formula  symmetry  case  theory  calculated bandgap energy [eV]
Sc2ZrAs2SeS  Pmm2  2 + 2 superlattice  PBEsol  0.00